TiMnFe (space group Imma) was studied in r²SCAN, where its normalized volume derivative of the magnetic moment, (V/M)(dM/dV) equals 1.78 and its inverse volume compressibility equals 121 GPa.
Within r²SCAN, intermetallic BaSrZn (space group P4/mmm) is found to have a normalized volume derivative of the magnetic moment, (V/M)(dM/dV) of 1.50.
Ti₃Co₄Ge₂Si₂ (space group Immm) was studied in r²SCAN, where its normalized volume derivative of the magnetic moment, (V/M)(dM/dV) equals 4.68 and its inverse volume compressibility equals 172 GPa.
Within r²SCAN, intermetallic Mg₂CoGa (space group P6₃/mmc) is found to have a normalized volume derivative of the magnetic moment, (V/M)(dM/dV) of 2.06 and an inverse volume compressibility of 66.4 GPa.